Simulation summary

InN (indium nitride) [P63mc], intrinsic I2 fault on the (0001) plane, 2% in-plane biaxial compression / HSE06 on r2SCAN geometries (remark: not checked against measurements) / planar fault energy 78.6 mJ/m²
GaSb (gallium antimonide) [F-43m], (111) coherent twin boundary, rotation twin, 3% tensile strain normal to the plane, including the work done against that constant stress / r2SCAN (remark: not checked against measurements) / planar fault energy 18.5 mJ/m²
AlSb [F-43m], antiphase boundary on (110), under 3% compressive strain along the plane's normal, counting the work against that constant stress / r2SCAN (remark: not checked against measurements) / planar fault energy 463 mJ/m²